- A-type La2O3, (V_O + H_i) complex, charge -2, spin 3/2, on the O site with 4 La at a mean 2.39 Å, about C3v symmetry, nucleus: La with 7 O at 2.35 to 2.86 Å and 1 H at 2.44 Å, 6.07 Å from the atom with the most spin: DD-PBE0 on HSE06 geometries (remark: hardly checked against measurements for such a metal; the ground state is unsure; the orbital term is left out, and may be large; the isotropic part lacks core polarization) isotropic HFCC for lanthanum-139 13.6 MHz, axial component T of the ¹³⁹La A-tensor (A∥ = a_iso + 2T) 2.02 MHz